Computed values

(101) surface of α-cristobalite SiO$_2$ with Si-CH$_3$ groups at a coverage of 4.9 nm⁻², C atom (in CO2; bonded to 2 O, and to C of the surface) of reacted CO2 (turned into C2H3O2 (with CH3 from the slab, on Si)), areal coverage of 0.61 per square nanometer by r2SCAN ΔSCF on r2SCAN+rVV10 geometries (remark: not checked against measurements; other products may be lower; less sure, as electrons probably drifted into a level that the hole pulls down) → C 1s binding energy shift relative to C bonded to 2 O in gas-phase CO$_2$ -3.54 eV, final-state contribution to the C 1s core-level shift relative to C bonded to 2 O in gas-phase CO$_2$ -2.23 eV